First-principles data

| compound | symmetry | case | functional | remark | result |
|---|---|---|---|---|---|
| Co2Pt2PdNi | C2/m | - | LDA | - | density of states within about 0.2 eV of the Fermi energy 1.128 states/eV per atom; spin polarisation in the vicinity of the Fermi level -58.86 %; largest local magnetic moment (spin contribution) 1.971 μ_B |
| cubic In | Im-3m | initialized in the I4/mmm phase | LDA (VWN) | - | density of states within about 0.2 eV of the Fermi energy 0.473 states/eV per atom; average vF 14.32 10⁵ m/s |
| trigonal CrHfN3Nb | P3m1 | +2% uniaxial deformation along [0001], cell otherwise fixed | GGA-PBE | - | density of states within about 0.2 eV of the Fermi energy 0.335 states/eV per atom; spin polarisation in the vicinity of the Fermi level -5.13 %; largest local magnetic moment (spin contribution) 2.387 μ_B |
| orthorhombic Si4TaV2Zr | Pmmm | - | GGA-PBEsol | - | density of states within about 0.2 eV of the Fermi energy 0.618 states/eV per atom |
| trigonal CrMo2N4W | P3m1 | -4.5% [0001] uniaxial strain | GGA-PBEsol | - | density of states within about 0.2 eV of the Fermi energy 0.513 states/eV per atom; strain energy 46.00 meV atom⁻¹; σ_uniaxial (tensile > 0) -34.32 GPa |
| rhombohedral ordered Sn0.5Ge0.5 | R-3m | (0001)-plane biaxial strain: +3% | r²SCAN | doubtful: the k-mesh, or the interpolation on it, may be too coarse | density of states within about 0.2 eV of the Fermi energy 0.046 states/eV per atom |
| orthorhombic HfNbSi4Ti2 | Pmmm | (001)-plane biaxial strain: -1.2% | r²SCAN | - | density of states within about 0.2 eV of the Fermi energy 0.537 states/eV per atom; strain energy 2.473 meV atom⁻¹; average in-plane stress (tensile positive) -2.068 GPa |
| Sn3Bi2 | Pn-3m | - | GGA-PBEsol | doubtful: the k-mesh, or the interpolation on it, may be too coarse | density of states within about 0.2 eV of the Fermi energy 0.302 states/eV per atom |
| hexagonal IrMg3 | P63/mmc | (0001)-plane biaxial strain: +1.5% | GGA-PBE | - | density of states within about 0.2 eV of the Fermi energy 0.328 states/eV per atom |
| cubic AsFe | F-43m | - | r²SCAN | - | density of states within about 0.2 eV of the Fermi energy 0.714 states/eV per atom; average vF 3.710 10⁵ m/s |
| monoclinic Pd3Pt2RuSi3 | Pm | -2.25% uniaxial deformation along [100], cell otherwise fixed | GGA-PBEsol | - | density of states within about 0.2 eV of the Fermi energy 0.398 states/eV per atom; strain energy 7.000 meV atom⁻¹; σ_uniaxial (tensile > 0) -7.152 GPa |
| δ-NV | - | - | r²SCAN | - | density of states within about 0.2 eV of the Fermi energy 0.810 states/eV per atom; average vF 4.434 10⁵ m/s |
| orthorhombic GePd3Pt3Si2 | Amm2 | (001)-plane biaxial strain: -2.4% | GGA-PBEsol | - | density of states within about 0.2 eV of the Fermi energy 0.202 states/eV per atom; strain energy 5.495 meV atom⁻¹; average in-plane stress (tensile positive) -2.671 GPa |
| LiPt7 | Fm-3m | +1.6% uniaxial strain along [110] | GGA-PBEsol | - | density of states within about 0.2 eV of the Fermi energy 1.132 states/eV per atom |
| Ni3SnBi | P-6m2 | - | AM05 | - | density of states within about 0.2 eV of the Fermi energy 0.617 states/eV per atom |
| cubic BiIn | F-43m | (110)-plane biaxial strain: +2% | LAK | doubtful | density of states within about 0.2 eV of the Fermi energy 0.047 states/eV per atom |